DFT results

crystal, space group, theory, result
KGeVCl6, P312, HSE06, cell length a 6.635 Å; lattice parameter c 6.879 Å; crystallographic density Dx 2.377 g/cm³; mean NN distance 2.512 Å; minimum distance between any two atoms 2.394 Å
Ti6CN, "P-31c, trigonal", r²SCAN, cell length a 5.178 Å; lattice parameter c 9.719 Å